First-principles data

With HSE06 on r2SCAN geometries, we obtain for InGaZnO4 (space group R3m) doped with 1.4×10²¹ cm⁻³ Hf on 11.1% of the Ga sites (crystal with Ga and Zn in separate layers, periodic array of neutral dopants, at the undoped r2SCAN lattice, no spin-orbit coupling) (remark: not checked against measurements) an electron Fermi energy (E_F − E_c) with the donors replaced by host atoms and their electrons compensated by jellium of 1.374 eV. With optB88-vdW//rev-vdW-DF2, we obtain for the H-transfer step from adsorbed CH2C(CH2)OH to the Cu(111) surface, CH2C(CH2)OH* → CH2C(CH2)O* + H* (remark: not checked against measurements) a Δ_rE for separately adsorbed species of 0.08 eV. With PBEsol + defect scattering theory, we obtain for N at an interstitial site in Al-Ni compound Al3Ni in Pnma, no. 62 (remark: not checked against measurements) an isotropic average of the dilute-limit defect resistivity per at.% of 27.9 μΩ cm per at.%. With LAK on r2SCAN geometries, we obtain for an O atom (bonded to 3 In and 1 Ga; 3.75 Å from the defect) at an O vacancy holding one H (charge +1; as H on metal; the missing O was bonded to 3 In; nearest metals In at 2.0 Å, In at 2.2 Å, In at 2.5 Å, Ga at 3.4 Å and In at 3.4 Å) in indium gallium oxide (amorphous, 1 In per 1 Ga) (remark: such values missed their lab check; a learned potential made the glass) a C_Q(¹⁷O) of 1.09 MHz. Calculations on the Si(SiH3)3–Br + NH3 reaction in water (Si–Br cleavage, cluster model of Si following a halogen etch) (3 further explicit waters, etchant at 1 mol/L, associative path) with ωB97M-V/C-PCM//B3LYP-D4 (remark: this method missed its lab check; the change with temperature is unreliable) yield a log10 of the Eyring rate constant per bond (s⁻¹) at 80 °C and 1 M etchant of 4.6. Calculations on the conversion of adsorbed NH3 and adsorbed fluorine into adsorbed NH2 and adsorbed HF on Mo(110) with RPBE//rev-vdW-DF2 (remark: not checked against measurements) yield a Δ_rE for separately adsorbed species of 0.81 eV. With ωB97M-V//ωB97X-D3(BJ), we obtain for gaseous MoO2(OMe)2 (name: dimethoxodioxomolybdenum) an E(cation, optimized) − E(cation, neutral geometry) of -0.71 eV and an E(anion, optimized) − E(anion, neutral geometry) of -1.27 eV. Calculations on the etch reaction 1/2 In2O3(s) + 3 HCl(g) + pyridine(g) → InCl3(py)(g) + 1.5 H2O(g) (py = pyridine) of In2O3 bulk phase in Ia-3 with RPBE//r2SCAN+rVV10 (remark: only r2SCAN+rVV10 has a lab check's verdict) yield a net reaction energy per atom removed of -2.20 eV. Calculations on the gas-phase abstraction MoH2Cp2 + NH2 → MoHCp2 + NH3 with PBE0-D3(BJ)//ωB97X-D3(BJ) (remark: the same calculation in ωB97M-V missed its lab check on activation energies) yield a Δ‡H at 298 K (doublet PES, referenced to separated reactants) of -13.5 kJ/mol. Calculations on a Zn atom (bonded to 4 O at 1.96 to 2.13 Å) in indium zinc oxide (amorphous, 1 In per 3 Zn) (defect-free, quenched sample 4) with DFT (r2SCAN) (remark: such values missed their lab check; a learned potential made the glass) yield a ⁶⁷Zn NQCC (C_Q) of 23.1 MHz and an electric-field-gradient (EFG) asymmetry η of 0.28. Calculations on H at an interstitial site in w-AlN (net spin 0 μB at charge +1 and 1 μB at charge 0, in a metastable form at charge +1) with DFT (r2SCAN) (remark: one charge is never the lowest (negative U); one vibration describes it poorly; such values missed their lab check) yield a mean number of phonons emitted (Huang–Rhys factor) on relaxing in charge state +1 from the charge 0 geometry of 16, a ħΩ (charge +1, +1/0 configuration coordinate) of 219 meV and a ħΩ (charge 0, +1/0 configuration coordinate) of 69 meV. With HSE06-D3(BJ)//r2SCAN+rVV10 with a CCSD(T) cluster correction, we obtain for the reaction GeH3SiH3(g) → GeH2SiH3* + H* (dissociative adsorption) at two bonded surface atoms (bare Si and bare Si) on Si(110) slab with the remaining surface sites capped by H atoms (1.25 nm² cell) (remark: not checked against measurements) a pre-reaction adsorption energy (negative = energetically favorable) of -0.52 eV and a ΔE_rxn (separated reactants → product) of -2.67 eV. With HSE06 (relaxed in HSE06), we obtain for the N_O defect in a-In-Ga-Zn-O with a cation ratio of In:Ga:Zn = 2:1:3 (remark: a learned potential made the glass; not checked against measurements, and a related check on crystals missed) a spread (1σ) of the +1/-1 defect transition level over sites of 0.33 eV, a spread (1σ) of the +1/0 defect transition level over sites of 0.34 eV, a spread (1σ) of the 0/-1 defect transition level over sites of 0.42 eV, a SD over sites of the (+1/-1) CTL above the VBM of 0.30 eV, a SD over sites of the (+1/0) CTL above the VBM of 0.31 eV and a SD over sites of the (0/-1) CTL above the VBM of 0.40 eV. With HSE06 on r2SCAN geometries, we obtain for an In atom (neighbours O at 2.10, 2.11, 2.16, 2.17 and 2.22 Å; nearest metal In at 3.15 Å; 2.14 Å from the defect) at an O vacancy (charge +2; the missing O was bonded to 4 In; nearest metals In at 2.1 Å, In at 2.5 Å, In at 2.6 Å, In at 2.7 Å and Zn at 3.6 Å) in amorphous In-Ga-Zn-O (In:Ga:Zn = 2:1:1) (remark: such values missed their lab check, which had only other elements; a learned potential made the glass) a ¹¹⁵In quadrupolar coupling constant C_Q of 234 MHz and an electric-field-gradient (EFG) asymmetry η of 0.85. Calculations on AlMe3 adsorbed on amorphous InGaZnO4 with 6.9 OH per nm² (coverage 0.86 per nm², reacted: split into AlC2H6 (on O) and CH3 (on Ga), 1 Al-C bond opened) with ωB97M-V//r2SCAN+rVV10 (remark: not checked against measurements; one small patch, and a learned potential made the glass; counts from the monomer, though the vapour can be largely dimers; the surface is metastable, as it has a lower form; other products may be lower) yield a ΔE_ads, reactive, from the gas phase (exothermic < 0) of -2.92 eV. With hybrid DFT (HSE06), we obtain for B substituting for Ge neighboring P substituting for Si in zinc-blende Si0.5Ge0.5 in F-43m, no. 216 (an ordered alloy, in its lowest form at each charge) (remark: not checked against measurements) a hydrostatic strain-induced shift in formation energy for charge state q = 0 at ΔV/V = -1.5% of -197 meV, a hydrostatic strain-induced shift in formation energy for charge state q = 0 at ΔV/V = +1.5% of 188 meV, a change in defect formation energy at -2% biaxial strain in the (001) plane for charge state 0 of -344 meV, a change in defect formation energy at +2% biaxial strain in the (001) plane for charge state 0 of 318 meV, a change in defect formation energy at -1% strain under uniaxial stress along [110], charge state 0 of -81 meV and a change in defect formation energy at +1% strain under uniaxial stress along [110], charge state 0 of 78 meV.